| formula | symmetry | case | theory | remark | ΔEf [eV] |
|---|---|---|---|---|---|
| WMo3Se3Te5 | P1, No. 1 | neutral tellurium vacancy (VTe) (site 5 of 5), 24-atom cell, from the pure elements | rVV10 | doubtful: it relaxed to a cell whose proportions differ from the given one's by over 8% | 2.47 |